DFT results

## CuAu-ordered InGaP2 (P-4m2), Pb substituting for In, 1 in 8
MACE-MPA-0 (machine-learned potential) results
ΔE_sub: 1.4 eV

## fluorite-type CoSi2 (Fm-3m), Ge substituting for Si, 1 in 16
r2SCAN+SOC results
ΔE_sub: 0.8 eV

## 1T-TiSe2 (P-3m1, #164), Ti-site Nb (Nb(Ti)), under -3.6% of biaxial strain in the (0001) plane, 1 in 9
LDA results
remark: doubtful: it includes the strain energy of another functional's geometry
ΔE_sub: 0.9 eV

## Hg3Li (P63/mmc, #194), Li-site Zn (Zn(Li)), 1 in 6
PBEsol results
remark: doubtful: it includes the strain energy of another functional's geometry
ΔE_sub: 1.8 eV

## β-GaCo, Ga-site Ru (Ru(Ga)), 1 in 16
SevenNet-0 (machine-learned potential) results
ΔE_sub: 1.0 eV

## ZnHgSTe (Pmm2), Sb substituting for Te, 1 in 8
LDA results
ΔE_sub: 1.0 eV

## Al9NbTa2 (Fmmm, #69), Ta-site vanadium, 1 in 6
PET-OMAD-S (machine-learned potential) results
ΔE_sub: 0.2 eV

## α-Ge3N4, Ge-site Al (Al(Ge)) (site 2 of 2), 1 in 12
PBE+D3(BJ) results
remark: doubtful: it includes the strain energy of another functional's geometry
ΔE_sub: -1.0 eV

## Ni3CoFe2B6 (Amm2, #38), Ni-site Pd (Pd(Ni)) (site 2 of 2), 1 in 6
PET-OMat-S (machine-learned potential) results
ΔE_sub: 1.1 eV

## ordered TiPtGe0.5Si0.5 (P-4m2, #115), Ge-site P (P(Ge)), 1 in 4
MACE-MPA-0 (machine-learned potential) results
ΔE_sub: 0.4 eV

## D019 AlTi3, Al-site Zn (Zn(Al)), 1 in 6
PET-OMat-S (machine-learned potential) results
ΔE_sub: 0.6 eV

## pyrite-type NiS2 (Pa-3, #205), Ni-site Pt (Pt(Ni)), 1 in 8
PBEsol results
ΔE_sub: 0.5 eV

## polar orthorhombic ZrO2, O-site S (S(O)) (3-fold site), 1 in 16
PBEsol results
ΔE_sub: 4.6 eV

## fluorite-type SrCl2, Cl-site Br (Br(Cl)), 1 in 16
MACE-MPA-0+D3(BJ) (machine-learned potential) results
ΔE_sub: 0.5 eV

## AuPd (R-3m, #166), Pd-site Ni (Ni(Pd)), under +1% of biaxial strain in the (0001) plane ({111} on the underlying cubic axes), 1 in 16
PBEsol results
ΔE_sub: 0.5 eV

## ordered Ta0.5Nb0.5WC2 (P3m1, #156), Nb-site Bi (Bi(Nb)), 1 in 4
AM05 results
remark: doubtful: it includes the strain energy of another functional's geometry
ΔE_sub: 7.5 eV

## ordered Cd0.75Zn0.25Se (P-43m, #215), Se-site As (As(Se)), 1 in 16
vdW-DF-C09 results
remark: doubtful: it includes the strain energy of another functional's geometry
ΔE_sub: 2.0 eV

## Ta2Hf3S6Se4 (P3m1, #156), Se-site As (As(Se)) (site 4 of 4), 1 in 12
PET-OMAD-S (machine-learned potential) results
remark: doubtful: it includes the strain energy of another functional's geometry
ΔE_sub: 1.9 eV

## ordered In0.75Ga0.25N (P-43m, #215), In-site Zn (Zn(In)), 1 in 12
optB88-vdW results
remark: doubtful: it includes the strain energy of another functional's geometry
ΔE_sub: 1.0 eV

## Si4C3Ge (Amm2, #38), Ge-site P (P(Ge)), 1 in 4
PBEsol results
ΔE_sub: -1.5 eV

## Al3CuNi (P3m1, #156), Ni-site Pd (Pd(Ni)) (site 3 of 3), 1 in 9
MACE-MPA-0 (machine-learned potential) results
ΔE_sub: -0.2 eV

## TaMoS4 (P-6m2), N substituting for S (next to 3 Mo), 1 in 16
MACE-MPA-0 (machine-learned potential) results
remark: doubtful: it includes the strain energy of another functional's geometry
ΔE_sub: 1.9 eV

## ordered Sc0.5Al0.5N (R-3m, #166), Al-site Ge (Ge(Al)), 1 in 7
TPSS results
remark: doubtful: it includes the strain energy of another functional's geometry
ΔE_sub: 3.8 eV

## CdHgSeTe (P3m1), Al substituting for Cd, 1 in 9
r2SCAN results
ΔE_sub: -0.2 eV